First-principles data

| Crystal | Symmetry | Case | Method | Result |
|---|---|---|---|---|
| Fe5B6 | Cmmm | - | r2SCAN | elongation of the equilibrium morphology 1.1; flatness of the Wulff construction 1.08; average surface energy of the equilibrium crystal shape 1.891 J/m²; ΔEf (5 nm particle) -0.062 eV/atom |
| GdIn | P4/mmm, no. 123 | (110) facet | r2SCAN | work function 3.34 eV |
| NiGeSb | P21/c | - | r2SCAN+rVV10 | density 7.87 g/cc; energy above the convex hull of competing phases 43 meV per atom; atomization energy per atom 4.06 eV/atom; N(EF) 0.18 per eV per atom |
| NiAs-type PdSb | - | (202̄1) facet | r2SCAN | surface energy 0.77 J/m² |
| BiAl7C32N16H32Br24 | C2 | - | r2SCAN | optical dielectric constant calculated with r2SCAN 3.11 |
| Nb₃Mo₇ | C2/m, no. 12 | - | r2SCAN | bulk elastic modulus 243 GPa |
| ThTa₂O₇ | C2/m, no. 12 | (201̄) facet | r2SCAN | valence band maximum below the vacuum level 7.36 eV |
| Nb₂PtTe₆ | P3̄1m, no. 162 | - | vdW-DF-cx | theoretical energy gap 0.00 eV |
| TiV₂O₇ | Pa3̄, no. 205 | Co_Ti | r2SCAN, against HSE06's band edges | defect donor level below the conduction band edge 2.44 eV; acceptor transition level relative to the valence band maximum 1.32 eV; deepest defect level measured from the nearest band edge 1.32 eV; defect luminescence band maximum 1.67 eV; classical capture barrier height in the configuration coordinate diagram 1.59 eV |
| InTe₂ | Pnnm, no. 58 | - | r2SCAN+rVV10 | V/N 35.9 Å3/atom |
| CaAg₂Bi₂ | P4/nmm, no. 129 | (001) facet | r2SCAN | surface energy 0.39 J/m² |
| CaZrSi₂O₇ | C2, no. 5 | - | PBEsol | shear modulus 62 GPa; E-modulus 161 GPa |
| RbDyO2 | R-3m | - | r2SCAN | elongation of the equilibrium morphology 1; flatness of the Wulff construction 1.11; Wulff area ratio A_{hkl}/A_total for the dominant form 82 %; average surface energy of the equilibrium crystal shape 0.59 J/m²; ΔEf (5 nm particle) -2.885 eV/atom; sphericity (Wulff construction) 0.846 |
| Mg₂CdO₃ | P3̄m1, no. 164 | - | HSE06 | theoretical energy gap 3.68 eV |
| Ti₂WO₆ | P3̄1m, no. 162 | (111̄) facet | r2SCAN+U | energy of adsorption Ead of H bound to an anion -0.15 eV |
| YMg₃V₄O₁₂ | P1, no. 1 | - | r2SCAN | ΔEf -2.88 eV/atom |